Calculated properties

DFT (LDA) predicts that a (100)-oriented surface of Rb3O4F in I4/mmm (4.0 Å slab) has an electronic density of states near the Fermi level (within about 0.2 eV) of 1.486 states/eV per atom.

HISS gives a (110)-oriented surface of YScIrNi in F-43m (6.9 Å slab) (remark: doubtful) an electronic density of states near the Fermi level (within about 0.2 eV) of 0.543 states/eV per atom.

SCAN+rVV10 predicts that a (100)-oriented surface of CaFeSn3 in I4mm (9.4 Å slab) has an electronic density of states near the Fermi level (within about 0.2 eV) of 0.566 states/eV per atom and a spin polarisation of the electronic states near the Fermi level of -16.97 %.

DFT-HSE06 gives MnFe8 in I4/mmm an electronic density of states near the Fermi level (within about 0.2 eV) of 0.473 states/eV per atom, a spin polarisation of the electronic states near the Fermi level of -60.44 % and a maximum spin magnetic moment on a single atom of 3.459 Bohr magnetons.

DFT-r2SCAN predicts that TiNb in I4/mmm has an electronic density of states near the Fermi level (within about 0.2 eV) of 1.687 states/eV per atom.

DFT-r2SCAN predicts that a (11-20)-oriented surface of Ti4SiC2As in P-6m2 (7.7 Å slab) has an electronic density of states near the Fermi level (within about 0.2 eV) of 0.426 states/eV per atom.

DFT-PBEsol predicts that YMn2GeSi in I4mm has an electronic density of states near the Fermi level (within about 0.2 eV) of 0.566 states/eV per atom, a spin polarisation of the electronic states near the Fermi level of -17.06 % and a maximum spin magnetic moment on a single atom of 1.859 Bohr magnetons.

r²SCAN+rVV10 gives Nb5Cr4Fe in P4/mmm an electronic density of states near the Fermi level (within about 0.2 eV) of 0.825 states/eV per atom, a spin polarisation of the electronic states near the Fermi level of -40.93 % and a maximum spin magnetic moment on a single atom of 1.706 Bohr magnetons.

DFT-HSE06 predicts that a (110)-oriented surface of Y2RuNi in Fm-3m (7.1 Å slab) (remark: doubtful) has an electronic density of states near the Fermi level (within about 0.2 eV) of 0.469 states/eV per atom.

DFT (LDA) gives a (0001)-oriented surface of Mn3Ni in P6_3/mmc (7.8 Å slab) an electronic density of states near the Fermi level (within about 0.2 eV) of 0.932 states/eV per atom.

vdW-DF2 predicts that a (100)-oriented surface of Y5Fe2 in C2/c (7.7 Å slab) has an electronic density of states near the Fermi level (within about 0.2 eV) of 1.178 states/eV per atom.

DFT-PBEsol gives a slab cut parallel to the (100) plane of Ca2Au2Al (≈15-Å-thick layer, indices in the ordered crystal's lattice basis) an electronic density of states near the Fermi level (within about 0.2 eV) of 0.517 states/eV per atom.

r²SCAN+SOC gives Y2AuCuSi2 in P-6m2 an electronic density of states near the Fermi level (within about 0.2 eV) of 0.399 states/eV per atom.

optB88-vdW gives a slab cut parallel to the (100) plane of NiAl2 (~8 Å thick ({100} of the parent tetragonal lattice), outermost Al replaced by Ga) (remark: doubtful) an electronic density of states near the Fermi level (within about 0.2 eV) of 0.366 states/eV per atom.

DFT-HSE06 predicts that a slab cut parallel to the (001) plane of Ni5GeAs2 (thickness: approx. 11 Å, indexing: ordered cell, substitution: Bi for outermost As) has an electronic density of states near the Fermi level (within about 0.2 eV) of 0.312 states/eV per atom.

vdW-DF2 gives a (001)-oriented surface of Au6CuAl2 in Fmmm (18.6 Å slab) an electronic density of states near the Fermi level (within about 0.2 eV) of 0.287 states/eV per atom.

DFT-PBEsol gives a (100) film of Au3Sn4 (about 8 Å thick (on the ordered crystal's own axes), with Bi for the outermost Sn) an electronic density of states near the Fermi level (within about 0.2 eV) of 0.479 states/eV per atom.

r²SCAN+rVV10 predicts that a (110)-oriented surface of Ru2NiCu in P4/mmm (5.4 Å slab) has an electronic density of states near the Fermi level (within about 0.2 eV) of 1.484 states/eV per atom.

AM05 gives the (110) surface of Pd4AgO8 in C2/m (5.2 Å film) an electronic density of states near the Fermi level (within about 0.2 eV) of 0.579 states/eV per atom.

DFT-HSE06 gives a (100)-oriented surface of LuCu2Si2 in I4/mmm (5.8 Å slab) (remark: doubtful) an electronic density of states near the Fermi level (within about 0.2 eV) of 0.330 states/eV per atom.

DFT-HSE06 predicts that a (100)-oriented surface of Sc5Co in C2/m (10.1 Å slab) has an electronic density of states near the Fermi level (within about 0.2 eV) of 0.826 states/eV per atom.

DFT-r2SCAN gives VMnCoSi in F-43m (remark: doubtful) an electronic density of states near the Fermi level (within about 0.2 eV) of 0.528 states/eV per atom, a mean magnitude of the group velocity on the Fermi surface of 2.526 10⁵ m/s, a spin polarisation of the electronic states near the Fermi level of 99.22 % and a maximum spin magnetic moment on a single atom of 0.988 Bohr magnetons.

DFT-PBEsol gives a (110)-oriented surface of InSn2Te4 in I-42d (11.1 Å slab) an electronic density of states near the Fermi level (within about 0.2 eV) of 0.169 states/eV per atom.

DFT-PBEsol gives TiTe4 in P4/mcc an electronic density of states near the Fermi level (within about 0.2 eV) of 0.264 states/eV per atom, a polycrystalline shear modulus in the Voigt-Reuss-Hill approximation of 22.76 GPa, an E_Hill of 56.47 GPa, a C11 of 88.04 GPa, a C12 of 15.81 GPa and a C13 of 22.65 GPa.

optB88-vdW gives a (11-20)-oriented surface of Ta2Nb2CN3 in P-3m1 (6.1 Å slab) an electronic density of states near the Fermi level (within about 0.2 eV) of 0.616 states/eV per atom.

DFT-PBEsol gives a (001)-oriented surface of perovskite YRuO3 (7.7 Å slab) an electronic density of states near the Fermi level (within about 0.2 eV) of 0.629 states/eV per atom, a spin polarisation of the electronic states near the Fermi level of -8.23 % and a maximum spin magnetic moment on a single atom of 1.365 Bohr magnetons.

DFT-HSE06 gives a slab cut parallel to the (001) plane of Au4Cu2Zn3 (thickness: approx. 12 Å, indexing: ordered cell, substitution: Ag for outermost Au) an electronic density of states near the Fermi level (within about 0.2 eV) of 0.228 states/eV per atom.

HSE06+D3(BJ) predicts that a two-dimensional crystal of Ti2SiAsTe2 in P-4m2 (number of layers: 3) has an electronic density of states near the Fermi level (within about 0.2 eV) of 0.269 states/eV per atom.

MS-B86bl predicts that a (10-10)-oriented surface of Ti3Nb3Ge2Si in P-62m (5.9 Å slab) has an electronic density of states near the Fermi level (within about 0.2 eV) of 1.097 states/eV per atom.

optB88-vdW predicts that the (110) surface of MgVRu2 in P4/mmm (6.3 Å film) (remark: doubtful) has an electronic density of states near the Fermi level (within about 0.2 eV) of 1.005 states/eV per atom.

vdW-DF3-opt2 gives YScAg4 in P4/mmm an electronic density of states near the Fermi level (within about 0.2 eV) of 0.453 states/eV per atom.

SCAN+rVV10 predicts that Au6GeBi2 in P-3m1 has an electronic density of states near the Fermi level (within about 0.2 eV) of 0.330 states/eV per atom.